silver(110) (Fm-3m)/tantalum(110) (Im-3m) junction by r2SCAN+rVV10 → ideal work of separation 3.09 J/m^2, shortest interatomic distance across the interface 2.73 angstrom, contact potential difference V_CPD -0.729 eV
Mo0.25W0.75S2 on MoS2 by r2SCAN+rVV10 → areal binding energy 17.8 meV/Å², interlayer separation 3.41 angstrom, interface dipole potential step -0.00472 eV
molybdenum ditelluride (0001) (P6_3/mmc)/tin selenide (100) (Pnma) junction by r2SCAN+rVV10 → ideal work of separation 0.395 J/m^2, shortest interatomic distance across the interface 3.65 angstrom, interfacial dipole energy 0.00466 eV
TiW(111) (Fd-3m) [bcc (111)]/cadmium fluoride (111) (Fm-3m) interface by r2SCAN+rVV10 with HSE06 band edges (remark: this method failed a lab check: a barrier's change between two metals on one substrate) → Ec − EF at the interface 0.437 eV, EF − Ev at the interface 4.79 eV
interface of SrTi0.75Zr0.25O3 with Y0.5La0.5ScO3, coherently strained to (001)-oriented SrTi0.75Zr0.25O3 by a dielectric-dependent hybrid + spin-orbit coupling → ΔEv (SrTi0.75Zr0.25O3 relative to Y0.5La0.5ScO3) 0.0635 eV, calculated Eg(SrZr0.25Ti0.75O3) 3.67 eV, calculated Eg(La0.5Y0.5ScO3) 6.35 eV
film of lithium selenide (111) (Fm-3m) on RbTbSe2(0001) (R-3m) by r2SCAN+rVV10 with HSE06 band edges (remark: 4f levels left out) → ΔEv (Li2Se relative to RbTbSe2) -1.34 eV, ΔEc (Li2Se relative to RbTbSe2) -0.203 eV
cadmium chloride (0001) (R-3m)/AgScSe2(0001) (P-3m1) junction, lattice match 2 by r2SCAN+rVV10 → ideal work of separation 0.393 J/m^2, shortest interatomic distance across the interface 2.93 angstrom, interfacial dipole energy -0.0905 eV
indium(101) (I4/mmm)/boron nitride (0001) (P6_3/mmc) junction by r2SCAN+rVV10 (remark: this method failed a lab check: work of separation) → ideal work of separation 0.335 J/m^2
film of sodium chloride (100) (Fm-3m) on silicon(100) (Fd-3m), lattice match 2 by r2SCAN+rVV10 with HSE06 band edges → ΔEv (NaCl relative to Si) -3.65 eV, ΔEc (NaCl relative to Si) 1.92 eV
magnesium bromide (0001) (P-3m1)/boron phosphide (110) (F-43m) junction by r2SCAN+rVV10 → ideal work of separation 0.221 J/m^2, shortest interatomic distance across the interface 3.70 angstrom, interfacial dipole energy -0.146 eV
lithium antimonide (110) (Fm-3m)/yttrium platinum antimonide (110) (F-43m) junction by r2SCAN+rVV10 → ideal work of separation 1.79 J/m^2, shortest interatomic distance across the interface 2.68 angstrom, interfacial dipole energy 0.137 eV
dititanium oxide (01-11) (P-3m1)/AlGaN2(010) (Pmc2_1) [wurtzite (10-10)] junction by r2SCAN+rVV10 (remark: this method failed a lab check: work of separation) → ideal work of separation 2.57 J/m^2
NaSi2N3 (space group P3_1, No. 144) by DD-r2SCANH → DD-r2SCANH minimum direct gap minus fundamental gap 0.00 eV
1L-zirconium disulfide/1L-palladium diselenide by r2SCAN+rVV10 → areal binding energy 14.1 meV/Å², interlayer separation 3.21 angstrom, interface dipole potential step 0.142 eV
interface of Ga0.125In0.875As with Al0.625Ga0.375As0.5Sb0.5, coherently strained to (110)-oriented In0.375Al0.625As by HSE06 + spin-orbit coupling → ΔEc (Al0.625Ga0.375As0.5Sb0.5 relative to Ga0.125In0.875As) 0.897 eV, ΔEv (Ga0.125In0.875As relative to Al0.625Ga0.375As0.5Sb0.5) 0.0246 eV, calculated Eg(In0.875Ga0.125As) 0.418 eV, calculated Eg(Al0.625Ga0.375As0.5Sb0.5) 1.34 eV
beryllium fluoride (10-10) (P3_121)/beryllium silicon nitride (010) (Pna2_1) junction by r2SCAN+rVV10 → ideal work of separation 2.24 J/m^2, shortest interatomic distance across the interface 1.65 angstrom, interfacial dipole energy 1.84 eV
beryllium selenide (110) (F-43m)/ScAl3N4(010) (Cm) [wurtzite (11-20)] junction by r2SCAN+rVV10 → ideal work of separation 1.12 J/m^2, shortest interatomic distance across the interface 1.57 angstrom, interfacial dipole energy 1.73 eV
strontium fluoride (111) (Fm-3m)/SrZn2P2(0001) (P-3m1) junction by r2SCAN+rVV10 → ideal work of separation 0.899 J/m^2, shortest interatomic distance across the interface 2.13 angstrom, interfacial dipole energy -1.37 eV
Fm-3m Xe(100) on I-42m Cu2CdGeTe4(001) by r2SCAN+rVV10 → ideal work of separation 0.189 J/m^2, shortest interatomic distance across the interface 3.83 angstrom, interfacial dipole energy -0.237 eV
interface of gallium antimonide with AlSb0.5As0.5, coherently strained to (001)-oriented AlAs0.55Sb0.45 by HSE06 + spin-orbit coupling → ΔEc (AlSb0.5As0.5 relative to GaSb) -0.0240 eV, ΔEv (GaSb relative to AlSb0.5As0.5) 0.940 eV, calculated Eg(GaSb) 0.650 eV, calculated Eg(AlAs0.5Sb0.5) 1.57 eV
film of cadmium sulfide (100) (F-43m) on strontium zirconate (010) (Pnma), lattice match 2 by r2SCAN+rVV10 with HSE06 band edges → ΔEv (CdS relative to SrZrO3) 0.689 eV, ΔEc (CdS relative to SrZrO3) -2.50 eV
Pm-3m LuMg(100) on P63/mmc Hf(10-10) by r2SCAN+rVV10 → ideal work of separation 2.84 J/m^2, shortest interatomic distance across the interface 2.91 angstrom, contact potential difference V_CPD -0.766 eV
Mg3Be/a-HfSiO4 interface by DFT-r2SCAN (remark: a learned potential made the glass; this method failed a lab check: effective work function on HfO₂) → gate electrode EWF 3.72 eV
magnesium fluoride (100) (P4_2/mnm)/lithium niobite (0001) (P6_3/mmc) junction by r2SCAN+rVV10 → ideal work of separation 0.358 J/m^2, shortest interatomic distance across the interface 1.94 angstrom, interfacial dipole energy 1.20 eV